Computed values

Ca2Cd4Zn3Ga [P-4m2, no. 115] by MACE-MPA-0 (machine-learned potential) -> incompressibility 41 GPa